MACE-MPA-0 (machine-learned potential) predicts that CaTiIr2 (space group P4/mmm) (remark: without LO-TO splitting) has a highest zone-center phonon of 264 cm⁻¹.

DFT-r2SCAN predicts that La2AlGa (space group Amm2) (on the lattice of La2AlSi) (remark: without LO-TO splitting) has a highest zone-center phonon of 293 cm⁻¹.

PET-OMat-S (machine-learned potential) gives Ag3CuIn2 (space group Pm) (remark: without LO-TO splitting) a highest zone-center phonon of 162 cm⁻¹.

rVV10 predicts that trigonal Pt1 S4 Se2 Zr2 (space group P3m1) (remark: without LO-TO splitting) has a highest zone-center phonon of 320 cm⁻¹.

DFT-PBEsol gives tetragonal K1 Li1 Mg1 S2 (space group I4̄m2) (remark: without LO-TO splitting) a highest zone-center phonon of 419 cm⁻¹.

DFT-r2SCAN predicts that orthorhombic ordered Rb₀.₅Na₀.₅Mg₀.₂₅Zn₀.₇₅As (space group Fmm2) (P = 3 GPa) (remark: without LO-TO splitting) has a highest zone-center phonon of 319 cm⁻¹.

DFT-r2SCAN predicts that trigonal Al5 As3 In1 P3 (space group P3m1) (remark: without LO-TO splitting) has a highest zone-center phonon of 463 cm⁻¹.

DFT-r2SCAN predicts that VWB2 (space group Amm2) (at 10 GPa) (remark: without LO-TO splitting) has a highest zone-center phonon of 757 cm⁻¹.

HSE06+D3 gives rhombohedral ordered InTe₀.₅Se₀.₂₅S₀.₂₅ (space group R3m) (remark: without LO-TO splitting) a highest zone-center phonon of 240 cm⁻¹.

DFT (LDA) predicts that K3OI (space group Pm-3m) (remark: without LO-TO splitting) has a highest zone-center phonon of 245 cm⁻¹.

GFN1-xTB (tight binding) gives trigonal Mo2 S5 Se1 W1 (space group P3m1) (remark: doubtful: it relaxed to a cell whose proportions differ from the given one's by over 8%; without LO-TO splitting) a highest zone-center phonon of 440 cm⁻¹.

DFT-PBEsol gives ZrAuGa2 (space group P4/mmm) (at 1.5 GPa) (remark: without LO-TO splitting) a highest zone-center phonon of 231 cm⁻¹.